Computed values

We ran LC-ωPBE-D3(BJ)/SMD//B3LYP-D4 on the Si-O bond-breaking reaction of water with the borosilicate glass model Si(OH)3-OB(OH)2 in aqueous solution (aided by H3PO4) (associative pathway, 3 additional explicit waters, etchant concentration 1 mol/L) (remark: this method missed its lab check) and found that its activation free energy at 25 °C (largest rise from the reactants or any earlier minimum) is 70.7 kJ mol⁻¹ and its per-bond log10 TST rate (rate in s⁻¹) for 1 M etchant at T = 25 °C is 0.4. We ran r2SCAN-D4/SMD//B3LYP-D4 on HCl attack on an InF2(H2O)-OIn(OH)2(H2O) cluster representing In2O3 with In–O bond rupture in aqueous medium (explicit solvation by 3 further H2O, 1 mol/L etchant with its constituents already together, a pathway other than the lowest identified, initiated by coordination of the new group to the metal) (remark: this method missed its lab check; the metal has fewer neighbors than in many solids, so may react far more easily than its film; the metal may hold too few waters; ωB97M-V's barriers on metals are below measured ones; forms with a further bridge, which can be much lower, were left out) and found that its activation free energy at 25 °C (largest rise from the reactants or any earlier minimum) is 52.4 kJ mol⁻¹.